First-principles data

formula & functional & remark & result \\
\hline
a-Ta-Si-O (cation ratio Ta:Si = 93:7) & r²SCAN+rVV10 & a learned potential made the glass; this method failed its lab check; its conductivities tend to be low & harmonic (Allen-Feldman) thermal conductivity at 600 K 0.736 W m-1 K-1 \\
a-Se-Ge-Si (34 at.% Ge and 31 at.% Si, balance Se) & r²SCAN+rVV10 & a learned potential made the glass; this method failed its lab check; its conductivities tend to be low & harmonic (Allen-Feldman) thermal conductivity at 600 K 0.247 W m-1 K-1 \\
a-SiC₁.₀₄₁ (2.469 g/cm3) & r²SCAN+rVV10 & a learned potential made the glass; the glass is under strong stress; this method failed its lab check; its conductivities tend to be low & harmonic (Allen-Feldman) thermal conductivity at 100 K 0.505 W m-1 K-1; harmonic (Allen-Feldman) thermal conductivity at 150 K 0.788 W m-1 K-1; harmonic (Allen-Feldman) thermal conductivity at 200 K 0.984 W m-1 K-1; harmonic (Allen-Feldman) thermal conductivity at 250 K 1.12 W m-1 K-1; harmonic (Allen-Feldman) thermal conductivity at 400 K 1.31 W m-1 K-1; harmonic (Allen-Feldman) thermal conductivity at 500 K 1.37 W m-1 K-1 \\
amorphous zirconium lanthanum hafnium oxide (Zr₀.₅₈La₀.₂₅Hf₀.₁₇O₁.₈₇₅) & r²SCAN+rVV10 & a learned potential made the glass; this method failed its lab check; its conductivities tend to be low & harmonic (Allen-Feldman) thermal conductivity at 600 K 0.985 W m-1 K-1 \\
a-S-Ge-Sb (30 at.% Ge and 21 at.% Sb, balance S) & r²SCAN+rVV10 & a learned potential made the glass; this method failed its lab check; its conductivities tend to be low & harmonic (Allen-Feldman) thermal conductivity at 100 K 0.163 W m-1 K-1; harmonic (Allen-Feldman) thermal conductivity at 150 K 0.179 W m-1 K-1; harmonic (Allen-Feldman) thermal conductivity at 200 K 0.187 W m-1 K-1; harmonic (Allen-Feldman) thermal conductivity at 250 K 0.191 W m-1 K-1; harmonic (Allen-Feldman) thermal conductivity at 400 K 0.196 W m-1 K-1; harmonic (Allen-Feldman) thermal conductivity at 500 K 0.198 W m-1 K-1 \\
a-S-Ga-Ge-Se (20 at.% Ga, 16 at.% Ge and 14 at.% Se, balance S) & r²SCAN+rVV10 & a learned potential made the glass; this method failed its lab check; its conductivities tend to be low & harmonic (Allen-Feldman) thermal conductivity at 600 K 0.228 W m-1 K-1 \\
a-Te-Si-Ge (30 at.% Si and 12 at.% Ge, balance Te) & r²SCAN+rVV10 & a learned potential made the glass; this method failed its lab check; its conductivities tend to be low & harmonic (Allen-Feldman) thermal conductivity at 600 K 0.129 W m-1 K-1 \\
a-Si₀.₂₉₁C₀.₇₀₉:H (14 at.% H, 2.290 g/cm3) & r²SCAN+rVV10 & a learned potential made the glass; this method failed its lab check; its conductivities tend to be low & harmonic (Allen-Feldman) thermal conductivity at 600 K 1.23 W m-1 K-1 \\